crystal	space group	system	theory	result
Ta4SnSe10	R3m	under biaxial strain of +1.2% in the (0001) plane	PBE+D3(BJ)	cell length a 3.520 angstrom; length of lattice vector c 93.38 angstrom; density 8.113 g cm⁻³; ⟨d_NN⟩ 2.634 angstrom; shortest Se–neighbor distance in the first coordination shell 2.614 angstrom; longest Se bond length in the first coordination shell 2.705 angstrom
Zr3Mo3Bi2	R32	under biaxial strain of -1% in the (0001) plane	PBE	cell length a 7.585 angstrom; length of lattice vector c 9.524 angstrom; density 10.28 g cm⁻³; ⟨d_NN⟩ 2.776 angstrom; shortest Bi–neighbor distance in the first coordination shell 2.992 angstrom; longest Bi bond length in the first coordination shell 3.043 angstrom
Li2VNbO6	Fm-3m	-	r²SCAN	cell length a 7.620 angstrom; density 3.810 g cm⁻³; ⟨d_NN⟩ 2.031 angstrom
Sc5InN6	Cmmm	under biaxial strain of +1.5% in the (100) plane	PBE	cell length a 4.509 angstrom; lattice constant b 13.88 angstrom; length of lattice vector c 4.619 angstrom; density 4.867 g cm⁻³; ⟨d_NN⟩ 2.242 angstrom; shortest In–neighbor distance in the first coordination shell 2.255 angstrom